Calculations on a single Ni adatom on Cu(100) under 1.5% of biaxial compression with transition-state theory on r2SCAN+rVV10 (remark: not checked against measurements; the prefactor is assumed, and may be tenfold off) yield a rate constant kex(25 °C) per path for exchange with a surface atom of 6.6e-05 s⁻¹, a rate constant kex(100 °C) per path for exchange with a surface atom of 0.15 s⁻¹, a rate constant kex(250 °C) per path for exchange with a surface atom of 1000 s⁻¹ and a rate constant kex(400 °C) per path for exchange with a surface atom of 140000 s⁻¹.